Simulation summary

* bcc Mo Σ11[1-10](332) symmetric tilt GB: PBEsol (remark: the same calculation in r2SCAN missed its lab check) grain-boundary energy, γ_GB 1.866 J/m²
* the (11-23)[1-100] symmetric tilt grain boundary in hcp Ru: r²SCAN (remark: this method missed its lab check) grain-boundary energy γ_GB 1.886 J/m², ΔV/A 0.29 Å
* the (110) twin boundary in B20 CoSi: PBEsol (remark: not checked against measurements; a lower structure may exist) grain-boundary energy, γ_GB 1.160 J/m²
* Σ17 [001] symmetric tilt grain boundary on the (530) plane of diamond-type C: HSE06 (remark: not checked against measurements) grain-boundary energy, γ_GB 3.971 J/m²
* the Σ3 (55-1)/(117)[1-10] asymmetric tilt grain boundary in diamond-cubic Si: HSE06 (remark: not checked against measurements; may depend on the cell's size) grain-boundary energy, γ_GB 0.543 J/m²
* (20-23) twin in WC-type MoP: PBEsol (remark: not checked against measurements) grain-boundary energy, γ_GB 1.195 J/m²
* fcc Rh Σ13(320)[001] STGB: RPBE (remark: the same calculation in r2SCAN missed its lab check) grain-boundary energy, γ_GB 1.380 J/m²
* Σ53 (950)[001] symmetric tilt grain boundary in fcc Al: PBEsol (remark: the same calculation in r2SCAN missed its lab check) grain-boundary energy, γ_GB 0.584 J/m²
* the Σ19 (532)[-111] symmetric tilt grain boundary in rock-salt TiN: r²SCAN (remark: not checked against measurements) grain-boundary energy γ_GB 2.595 J/m², ΔV/A 0.51 Å
* the Σ5 (210)[001] symmetric tilt grain boundary in CsCl-type IrAl: PBEsol (remark: not checked against measurements) grain-boundary energy, γ_GB 1.431 J/m²
* Σ85 (760)[001] symmetric tilt grain boundary in fcc Ir: RPBE (remark: the same calculation in r2SCAN missed its lab check; a lower structure may exist; may depend on the cell's size) grain-boundary energy, γ_GB 1.322 J/m²
* the asymmetric 93° grain boundary (-1 -1 0)/(1 4 -3) in FeB-type TiSi: RPBE (remark: not checked against measurements; a lower structure may exist) grain-boundary energy γ_GB 1.35 J/m²